r2SCAN predicts that HfAl4C4 (P-3m1, no. 164) has a resistivity times mean free path along worst axis of 576 ×10⁻¹⁶ Ω m².
r2SCAN predicts that Ta2NiPd6 (P42/mnm, no. 136) has a resistivity times mean free path along worst axis of 19.0 ×10⁻¹⁶ Ω m².
r2SCAN gives La5Au4Zn (P4/mmm, no. 123) a resistivity times mean free path along worst axis of 19.0 ×10⁻¹⁶ Ω m².
r2SCAN gives Pd5ZnSe (P4/mmm, no. 123) a resistivity times mean free path along worst axis of 34.8 ×10⁻¹⁶ Ω m².